Calculated properties

PBEsol gives InBaSiH (P3m1) (remark: without LO-TO splitting) a maximum zone-center phonon frequency (no LO-TO splitting) of 947 cm⁻¹. r2SCANh predicts that ScInZnSe3 (Cmcm) (-1% biaxial strain in the (010) plane) has a computed minimum direct band gap of 2.054 eV, an E_strained − E_unstrained of 1.417 meV atom⁻¹ and an average in-plane normal stress (+ tensile, − compressive) of -0.922 GPa. PET-OMAD-S (machine-learned potential) gives AlCdScO4 (R3m) a min. optical phonon freq. at Γ (imag. as negative) of 77.42 cm⁻¹, a mean phonon thermal conductivity κph at a temperature of 300 K of 6.780 W/mK, a κ_lat ⊥ c at 300 K of 8.977 W/mK, a κL,c(300 K) of 2.386 W/mK and a κl,avg (300 K, no isotope scattering) of 6.858 W/mK. r²SCAN predicts that PbSnHf4As6 (I-42m) (biaxial ε∥ = -0.8%, (100) plane) (remark: doubtful) has a DOS near EF (about ±0.4 eV) of 0.380 states/eV per atom.